Calculated properties

When tetragonal N2ScY (110) (space group I4_1/amd) (film 16.6 angstroms in thickness) is calculated with HSE06, the mean nearest-neighbour distance is 2.218 Å, the slab thickness d between the centres of the outermost atoms is 14.97 Å and the smallest interatomic separation is 2.094 Å.

We ran WC on monoclinic BrCl2LiMg (010) (space group P2_1/m) (film 9.4 angstroms in thickness) and found that its ionization energy is 6.91 eV.

When B replacing Si (B_Si) (next to 3 Ge and 1 Sn) in rhombohedral ordered Si0.5Ge0.25Sn0.25 (space group R-3m) (on 1 of 16 sublattice sites) is calculated with MS-B86bl, the D(E) averaged from about 0.4 eV below to about 0.4 eV above E_F is 0.104 states/eV per atom.

When tetragonal AlGa2NP2 (space group I-4m2) is calculated with AM05, the electron effective mass is 0.15 m0.

We ran r2SCAN on a neutral Ga vacancy (V_Ga) (site 4 of 4) in rhombohedral Ga8NP7 (space group R3) (32 atoms per supercell, pure elements as reference) and found that its E_form is 4.08 eV.

When tetragonal Hf5Te4 (101) (space group I4/m) (film 10.5 angstroms in thickness) is calculated with MACE-MPA-0 (machine-learned potential), the surface energy σ is 1.06 J m⁻².

When a neutral Zn vacancy (next to 6 Ga and 4 Zn) in LaZn5Ga7 (space group C2) (26-atom cell, from the pure elements) is calculated with PBEsol, the E_form is 0.05 eV.

When monoclinic Ag2RhSr4 (space group C2/m) is calculated with r2SCAN, the volume per atom is 33.7 Å^3/atom.